Calculated properties

Hf on Zr's site next to Nb on Zr's site in monoclinic ZrO2 in P21/c (charge -1, spin 1, about C1 symmetry, nucleus: Nb with 7 O at 2.11 to 2.28 Å, part of the defect and with the most spin) was studied in PBEsol on HSE06 geometries (remark: transition-metal guests' couplings missed their lab check; the orbital term is left out, and may be large), where its axial ⁹³Nb hyperfine coupling b (A∥ = a + 2b) equals 23.9 MHz. A Nb-for-Hf substitution adjacent to a Sc-for-Hf substitution in m-hafnia (charge -1, spin 1/2, about C1 symmetry, nucleus: Nb with 7 O at 1.96 to 2.28 Å, part of the defect and with the most spin) was studied in hybrid DFT (HSE06) (remark: transition-metal guests' couplings missed their lab check; the orbital term is left out, and may be large), where its axial ⁹³Nb hyperfine coupling b (A∥ = a + 2b) equals 113 MHz. Within r2SCAN on HSE06 geometries, Nb on Si's site in beta-Si3N4 in P63/m (charge 0, spin 1/2, about Cs symmetry, nucleus: Nb with 5 N at 1.94 to 2.76 Å, part of the defect and with the most spin) (remark: transition-metal guests' couplings missed their lab check; the orbital term is left out, and may be large; in a test radical the isotropic part was over 25% off the all-electron value) is found to have an axial ⁹³Nb hyperfine coupling b (A∥ = a + 2b) of 75.4 MHz.